PBEsol+D3(BJ) predicts that barium strontium calcium oxide (BaSr2CaO4) (Cmmm, No. 65) has an electron effective mass m* of 0.51 m_0. MACE-MPA-0 (machine-learned potential) gives Al4NPAs2 (Pm, No. 6) a VRH shear modulus G of 31.56 GPa, a VRH-averaged elastic modulus E of 84.28 GPa, a ν_VRH of 0.335, an empirical-model Hv of 4.766 GPa, a polycrystalline longitudinal sound velocity of 6.182 km s⁻¹ and a shear sound speed (polycrystalline) of 3.078 km s⁻¹. PET-OMat-S (machine-learned potential) predicts that GaAlB2N4 (Pm, No. 6) (-1.5% biaxial strain parallel to (010)) has a volume per atom of 8.2 A^3/atom. rev-vdW-DF2 gives magnesium rhodium nickel carbide (MgRh2NiC) (P4/mmm, No. 123) a DOS within ~0.2 eV of E_F of 0.288 states/eV per atom.